- Ge3Ti5 in P63/mcm, No. 193: r²SCAN+D3(BJ) DOS within ~0.4 eV of EF 0.653 states/eV per atom